With r2SCAN+U+rVV10, we obtain for CuO10Zn9 [P1] a heat of formation of -1.57 eV atom⁻¹.

With r²SCAN, we obtain for AgGa2Pd [C2/m] a heat of formation of -0.32 eV atom⁻¹.

With r²SCAN, we obtain for MgO6Sm2Sn [P21/c] a heat of formation of -3.07 eV atom⁻¹.

Calculations on MoCrAl4 [Pmmm] (no spin) with r²SCAN yield a heat of formation of -0.06 eV atom⁻¹.

Calculations on trigonal dititanium carbide [R-3m] (no spin) with r²SCAN yield a heat of formation of -0.73 eV atom⁻¹.

Calculations on AlN5Sr3W [P21/c] with r²SCAN yield a heat of formation of -1.24 eV atom⁻¹.

Calculations on Ba2CrKO12Ru2SrTi [Cmme] with r²SCAN yield a heat of formation of -2.40 eV atom⁻¹.

Calculations on PrEuTiO4 [P21/c] with r2SCAN+U yield a heat of formation of -3.33 eV atom⁻¹.

With r2SCAN+rVV10, we obtain for CuRuO5 [P21212] a heat of formation of -0.75 eV atom⁻¹.

With HSE, we obtain for CdIn6Na8S16Ti [P2/m] a heat of formation of -1.04 eV atom⁻¹.

With r2SCAN+rVV10, we obtain for AuS2Sb [P21/m] a heat of formation of -0.14 eV atom⁻¹.

With r²SCAN, we obtain for Ga2Sn3Sr [Pnma] a heat of formation of -0.36 eV atom⁻¹.